Computed values

- gas-phase dissociative electron attachment e⁻ + SH(NEtMe) → SH + NEtMe⁻: ωB97M-V//ωB97X-D3(BJ) (remark: not checked against measurements) thermochemical threshold at 0 K 1.94 eV
- electron-impact dissociative attachment of GaCl₂(OSiH₃) gas forming GaCl(OSiH₃) and Cl⁻: PBE0-D3(BJ)//ωB97X-D3(BJ) (remark: not checked against measurements) thermochemical threshold at 0 K 0.59 eV
- gas-phase dissociative electron attachment e⁻ + Ga(SiMe3)Cl2 → Ga(SiMe3)Cl⁻ + Cl: r²SCAN-D4//ωB97X-D3(BJ) (remark: not checked against measurements) thermochemical threshold at 0 K 2.72 eV
- gas-phase dissociative electron attachment e⁻ + ZrCl2(OMe)2 → ZrCl2(OMe) + OCH3⁻: PBE0-D3(BJ)//ωB97X-D3(BJ) (remark: not checked against measurements) thermochemical threshold at 0 K 3.38 eV
- gas-phase dissociative ionization e⁻ + GeEt3 → GeEt2⁺ + C2H5 + 2 e⁻: CCSD(T)//ωB97X-D3(BJ) (remark: not checked against measurements) thermochemical threshold at 0 K 9.66 eV
- gas-phase dissociative electron attachment e⁻ + SiCl(OMe) → Si(OMe) + Cl⁻: ωB97M-V//ωB97X-D3(BJ) (remark: not checked against measurements) thermochemical threshold at 0 K 1.17 eV
- gas-phase ion-pair formation e⁻ + SiH(vinyl) → Si(vinyl)⁺ + H⁻ + e⁻: r²SCAN-D4//ωB97X-D3(BJ) (remark: not checked against measurements) thermochemical threshold at 0 K 9.30 eV
- gas-phase DEA channel B(OH₂) + e⁻ → B⁻ + H₂O: r²SCAN-D4//ωB97X-D3(BJ) (remark: not checked against measurements; the neutral has a lower form) thermochemical threshold at 0 K -0.20 eV